Simulation summary

Sc₄GaN₅ (I4̄m2, tetragonal), lattice fixed to that of In₄GaN₅ / r²SCAN / stiffness matrix element C33 174.3 GPa / stiffness matrix element C44 70.42 GPa / νH 0.307 / speed of sound (longitudinal, polycrystalline) 7.322 km/s / vt (polycrystal) 3.861 km/s / Debye temperature from elastic constants 524.2 K
ScPd₆Te (P4/mmm, tetragonal) / HSE06 / stiffness matrix element C33 196.6 GPa / stiffness matrix element C44 56.48 GPa / νH 0.341 / speed of sound (longitudinal, polycrystalline) 4.556 km/s / vt (polycrystal) 2.240 km/s / Debye temperature from elastic constants 296.4 K
Hf3ZrC2Te2 (P3m1) / GGA-PBEsol / stiffness matrix element C33 291.7 GPa / stiffness matrix element C44 124.5 GPa / νH 0.221 / speed of sound (longitudinal, polycrystalline) 5.191 km/s / vt (polycrystal) 3.106 km/s / Debye temperature from elastic constants 396.4 K
W₄AlGeC₂ (P6̄m2, hexagonal) / HSE06 / stiffness matrix element C33 394.2 GPa / stiffness matrix element C44 110.5 GPa / νH 0.306 / speed of sound (longitudinal, polycrystalline) 5.251 km/s / vt (polycrystal) 2.777 km/s / Debye temperature from elastic constants 391.1 K
Cu2ZnCl4 (I-42m) / GFN1-xTB (tight binding) / stiffness matrix element C33 34.85 GPa / stiffness matrix element C44 9.73 GPa / νH 0.352 / speed of sound (longitudinal, polycrystalline) 3.014 km/s / vt (polycrystal) 1.441 km/s / Debye temperature from elastic constants 168.3 K
Mo₄AuGeC₂ (P6̄m2, hexagonal) / r²SCAN / stiffness matrix element C33 321.1 GPa / stiffness matrix element C44 72.24 GPa / νH 0.349 / speed of sound (longitudinal, polycrystalline) 5.633 km/s / vt (polycrystal) 2.710 km/s / Debye temperature from elastic constants 379.7 K
Ga₃Al₃P₄As₂ (P3m1, trigonal) / HSE06 / stiffness matrix element C33 171.2 GPa / stiffness matrix element C44 45.03 GPa / νH 0.247 / calculated Vickers hardness (empirical relation) 7.699 GPa / speed of sound (longitudinal, polycrystalline) 6.427 km/s / vt (polycrystal) 3.727 km/s
CsBaBi (P4/nmm, tetragonal), under an applied pressure of 3 GPa / HSE06 / stiffness matrix element C33 35.64 GPa / stiffness matrix element C44 2.66 GPa / νH 0.390 / speed of sound (longitudinal, polycrystalline) 2.279 km/s / vt (polycrystal) 0.970 km/s / Debye temperature from elastic constants 90.77 K
YScSe (P4/nmm, tetragonal) / GGA-PBEsol / stiffness matrix element C33 148.4 GPa / stiffness matrix element C44 55.08 GPa / νH 0.248 / speed of sound (longitudinal, polycrystalline) 5.099 km/s / vt (polycrystal) 2.953 km/s / Debye temperature from elastic constants 353.3 K
Pt₂ZnGa₂ (P3̄m1, trigonal) / r²SCAN / stiffness matrix element C33 258.4 GPa / stiffness matrix element C44 47.45 GPa / νH 0.358 / speed of sound (longitudinal, polycrystalline) 4.247 km/s / vt (polycrystal) 1.998 km/s / Debye temperature from elastic constants 264.9 K
MgIn2Se4 (I-4) / optPBE-vdW / stiffness matrix element C33 41.95 GPa / stiffness matrix element C44 21.83 GPa / νH 0.276 / speed of sound (longitudinal, polycrystalline) 3.244 km/s / vt (polycrystal) 1.804 km/s / Debye temperature from elastic constants 193.4 K
MnAuAg (I4mm, tetragonal) / GGA-PBEsol / stiffness matrix element C33 188.3 GPa / stiffness matrix element C44 69.90 GPa / maximum site-projected spin moment 3.812 μB / MCA energy density (+ easy axis, − easy plane) -0.960 MJ/m³ / μ_orb of the most magnetic element -0.002 μB